- unsupported 6-cation-layer (100) slab cleaved from ferroelectric o-HfO2 (Pca21), polarization along c, H2O adsorbed on both sides, 2 per side per 25 Å² surface cell: r2SCAN+rVV10 (remark: not checked against measurements) surface stress along the cell's 5.01 Å edge (positive if tensile) 0.48 N/m, surface stress perpendicular to the cell's 5.01 Å edge (positive if tensile) -1.31 N/m, magnitude of the shear surface stress along the cell's 5.01 Å edge 1.34 N/m